lanthanum copper phosphide La2Cu6P3 [P-62m, #189], (10-10) slab, 12.4 Å film by BEEF-vdW (remark: doubtful) => average DOS within approximately ±0.2 eV of the Fermi level 0.402 states/eV per atom
Ca3Zn [Cmcm], Hf substituting for Ca (6-fold site), 1 in 18 by r²SCAN => average DOS within approximately ±0.4 eV of the Fermi level 0.967 states/eV per atom
gupeiite (triiron silicide), iron-site palladium (next to 8 Fe), 16.7% Pd by PBEsol+DMFT => largest long-lived d-shell local moment in the paramagnetic state 1.345 μ_B, maximum equal-time d-shell moment 2.119 μ_B
intermetallic TiZn3, slab model of the (0001) surface, about 8 Å thick by HSE => average DOS within approximately ±0.2 eV of the Fermi level 0.467 states/eV per atom
manganese iridium nitride Mn2IrN [P-6m2, #187], manganese-site zinc, 1 in 18 by GGA-PBEsol (remark: doubtful) => average DOS within approximately ±0.4 eV of the Fermi level 0.942 states/eV per atom, spin polarization around the Fermi energy 1.37 %, M_tot per cell 4.66 μ_B, highest spin moment of any atom 0.887 μ_B
beta-Cr2N [P-31m], Fe substituting for Cr, 16.7% Fe by GGA-PBEsol => a 4.698 Å, c-axis lattice parameter 4.375 Å, mean dopant-site bond length (CN = 3) 1.916 Å, relative change in volume per atom -0.668 %
tungsten molybdenum nitride WMo3N2 [P-4m2, #115], neutral vacant molybdenum site (site 2 of 3), 24-atom cell by HSE => average DOS within approximately ±0.4 eV of the Fermi level 0.398 states/eV per atom
A15 trivanadium silicide by r2SCAN+SOC => average DOS within approximately ±0.4 eV of the Fermi level 1.183 states/eV per atom